First-principles data

monoclinic HfO2 [P2_1/c, #14], substitutional beryllium impurity at the hafnium site (Be(Hf)), net spin 1 μB at charge -1 and 0 μB at charge -2 / HISS (remark: it has rearranged away from the named sites; one charge is never the lowest (negative U)) / ΔQ (-1/-2): 3.27 amu^½ Å / largest shift in atomic position between the relaxed -1 and -2 charge states: 0.20 Å